When the (310) surface of La2O2(SO4) in C2/c (ending in O over 4 O) is calculated with r²SCAN, the occupied surface-state energy referenced to the valence band top is 0.33 eV, the energy of the lowest unoccupied surface state below the CBM is 0.11 eV and the half the trace of the surface stress tensor (tensile positive) is 2.0 N/m. We ran r²SCAN+rVV10 on the (101) surface plane of BaSe3 (barium triselenide) in P-421m (terminated by Se over Ba, Se and Se) and found that its occupied surface-state energy referenced to the valence band top is 0.11 eV and its half the trace of the surface stress tensor (tensile positive) is 0.4 N/m. We ran r²SCAN on Ba2InRuO6 (10-10) in P-3m1 (terminated by BaO (out of Ba2InRuO) over 2 O, BaInRu (out of Ba2InRuO) and O) and found that its occupied surface-state energy referenced to the valence band top is 0.28 eV, its energy of the lowest unoccupied surface state below the CBM is 0.14 eV and its half the trace of the surface stress tensor (tensile positive) is 0.9 N/m. We ran r²SCAN+U on SrMnF6 (11-20) in R-3m (terminated by 2 F over SrMnF2) and found that its occupied surface-state energy referenced to the valence band top is 0.12 eV and its half the trace of the surface stress tensor (tensile positive) is 1.0 N/m. When Ba3Al2S6 (001) in C2/c (terminated by Ba over S) is calculated with r²SCAN+rVV10, the occupied surface-state energy referenced to the valence band top is 0.36 eV and the half the trace of the surface stress tensor (tensile positive) is 0.4 N/m. We ran r²SCAN+rVV10 on ZrP2S7 (101) in Fddd (terminated by S over S) and found that its occupied surface-state energy referenced to the valence band top is 0.26 eV and its half the trace of the surface stress tensor (tensile positive) is 0.0 N/m. When Mn(OH)Cl (101) in Pnma (terminated by Cl over Cl) is calculated with r²SCAN+U+rVV10, the occupied surface-state energy referenced to the valence band top is 0.53 eV and the half the trace of the surface stress tensor (tensile positive) is 0.7 N/m. When orthorhombic ytterbium fluoride (001) (terminated by 2 F over F) is calculated with r²SCAN, the occupied surface-state energy referenced to the valence band top is 0.11 eV, the energy of the lowest unoccupied surface state below the CBM is 0.20 eV and the half the trace of the surface stress tensor (tensile positive) is 0.8 N/m.